First-principles data

alpha-quartz SiO2 in P3221, Hf on Si's site next to interstitial Cu, charge 0, spin 1/2, about C1 symmetry, nucleus: Cu with 2 O at 2.14 to 2.17 Å and 1 Hf at 2.61 Å, part of the defect and with the most spin; DD-PBE0 on HSE06 geometries (remark: not checked against measurements; this charge is never the stable one); copper-63 quadrupolar coupling constant: 23.8 MHz